crystal & space group & case & theory & remark & result \\
\hline
Ba4Zr3O10 & I4/mmm & P substituting for O (site 3 of 4), 1 in 20 & HSE06 & doubtful: the run may have ended in a false, metastable or unconverged electronic or spin state & computed max. energy gap near E_F 2.026 eV; computed E_LUMO − E_HOMO 0.000 eV \\
MoAu5 & Amm2 & - & PET-OMat-S (machine-learned potential) & - & volume 17 A^3/atom \\
Cu6Zn5Al & #65 & - & PET-MAD-S 1.6 (machine-learned potential) & without LO-TO splitting & highest optical phonon frequency at Γ 296 cm⁻¹ \\
hafnium ditelluride & #164 & at a (0001) biaxial strain of -2.4% & optB88-vdW & - & density of states within about 0.4 eV of the Fermi energy 0.304 states/eV per atom \\